Calculated properties

Q: What does DFT-r2SCAN give for a Zn atom (bonded to 5 O and 1 H; to 5 O without the defect; 1.96 Å from the defect) at interstitial H (charge -1; as H on metal; nearest metals Zn at 1.7 Å, Zn at 2.0 Å, In at 2.4 Å, In at 2.8 Å and Ga at 3.6 Å) in non-crystalline In–Ga–Zn oxide with [In]:[Ga]:[Zn] = 2:3:1 (remark: not checked against measurements; a learned potential made the glass; usually not the lowest form at this charge; includes a lasting rearrangement of the glass; without the cell's charged background, about 0.2 eV higher per unit of positive charge; with the core hole its sign may differ)?
A: The initial-state Zn 1s core-level binding energy shift relative to the Zn average in the defect-free film is -0.62 eV and the initial-state zinc 1s core-electron binding energy minus that of the same atom without the defect is -0.01 eV.